{"compound": "Ga1 Ta1", "space_group": "Cmcm", "method": "r²SCAN", "minimum coincidence cell area A_min on ZnO(0001) for misfit up to 2% [Å²]": 109, "misfit strain for the best simple lattice match to ZnO(0001) [%]": 7.6}